We ran r²SCAN on SrRh2PdGa4 (space group R-3m) and found that its colour CIELAB (L*) is 78, its colour CIELAB (a*) is 3, its colour CIELAB (b*) is 10 and its colour CIELAB (C*) is 11.

We ran r²SCAN on orthorhombic SrCaPdSi3 (strontium calcium palladium silicide) (space group Fmmm) and found that its colour CIELAB (L*) is 68, its colour CIELAB (a*) is 3, its colour CIELAB (b*) is 1 and its colour CIELAB (C*) is 3.

When tetragonal Zr-In compound ZrIn (space group P4/mmm) is calculated with r²SCAN, the colour CIELAB (L*) is 73, the colour CIELAB (a*) is 4, the colour CIELAB (b*) is 0.00 and the colour CIELAB (C*) is 4.

When tetragonal Ba2Pt5Si (barium platinum silicide) (space group I4mm) is calculated with r²SCAN, the colour CIELAB (L*) is 76, the colour CIELAB (a*) is -1, the colour CIELAB (b*) is 3 and the colour CIELAB (C*) is 3.

We ran r²SCAN on CoNiGa2 (space group P4/mmm) and found that its colour CIELAB (L*) is 70, its colour CIELAB (a*) is 2, its colour CIELAB (b*) is -2 and its colour CIELAB (C*) is 3.

We ran r²SCAN on tetragonal SrFeCoSi2 (strontium iron cobalt silicide) (space group I-4m2) and found that its colour CIELAB (L*) is 70, its colour CIELAB (a*) is -2, its colour CIELAB (b*) is 2 and its colour CIELAB (C*) is 3.

We ran r²SCAN on Sr2NiGe3 (space group Pmm2) and found that its colour CIELAB (L*) is 71, its colour CIELAB (a*) is 3, its colour CIELAB (b*) is -1 and its colour CIELAB (C*) is 3.

We ran r²SCAN on hexagonal Y-Ni-Ga compound YNiGa (space group P-62m) and found that its colour CIELAB (L*) is 79, its colour CIELAB (a*) is -5, its colour CIELAB (b*) is 4 and its colour CIELAB (C*) is 6.

When NiCu8Au2 (space group C2/m) is calculated with r²SCAN, the colour CIELAB (L*) is 84, the colour CIELAB (a*) is 0.00, the colour CIELAB (b*) is 7 and the colour CIELAB (C*) is 7.

When orthorhombic Ca3Ag2Ge3 (calcium silver germanide) (space group Cmcm) is calculated with r²SCAN, the colour CIELAB (L*) is 74, the colour CIELAB (a*) is 1, the colour CIELAB (b*) is -5 and the colour CIELAB (C*) is 5.

We ran r²SCAN on orthorhombic Ti-Nb-Co compound TiNbCo (space group Cmcm) and found that its colour CIELAB (L*) is 82, its colour CIELAB (a*) is -1, its colour CIELAB (b*) is 3 and its colour CIELAB (C*) is 3.

We ran r²SCAN on tetragonal Ba-La-Ag compound Ba3LaAg4 (space group P4/mmm) and found that its colour CIELAB (L*) is 66, its colour CIELAB (a*) is 2, its colour CIELAB (b*) is -10 and its colour CIELAB (C*) is 10.